DFT results

Task: estimate the DFT (r2SCAN) result for NiZnGa4 [I4/mcm] (remark: metallic, and in good metals electrons carry most of the heat).
Answer: K/μ 2.46, longitudinal wave speed cL 4.52 km s⁻¹, speed of sound (transverse waves) 2.32 km s⁻¹, mean acoustic wave velocity 2.60 km s⁻¹, Debye temperature 312 K and amorphous limit of the lattice thermal conductivity 0.83 W/m-K

Task: estimate the r²SCAN+rVV10 result for Ag2InGeSe4 [Pmn21] (remark: metallic, and in good metals electrons carry most of the heat).
Answer: K/μ 3.88, longitudinal wave speed cL 3.40 km s⁻¹, speed of sound (transverse waves) 1.49 km s⁻¹, mean acoustic wave velocity 1.68 km s⁻¹, Debye temperature 168 K and amorphous limit of the lattice thermal conductivity 0.40 W/m-K

Task: estimate the DFT (r2SCAN) result for Ag6BiF12 [P-1].
Answer: K/μ 4.93, longitudinal wave speed cL 3.27 km s⁻¹, speed of sound (transverse waves) 1.30 km s⁻¹, mean acoustic wave velocity 1.48 km s⁻¹, Debye temperature 177 K and amorphous limit of the lattice thermal conductivity 0.53 W/m-K

Q: What does r²SCAN+U give for ZrVF6 [Fm-3m]?
A: The K/μ is 2.33, the longitudinal wave speed cL is 6.41 km s⁻¹, the speed of sound (transverse waves) is 3.35 km s⁻¹, the mean acoustic wave velocity is 3.74 km s⁻¹, the Debye temperature is 434 K and the amorphous limit of the lattice thermal conductivity is 1.1 W/m-K.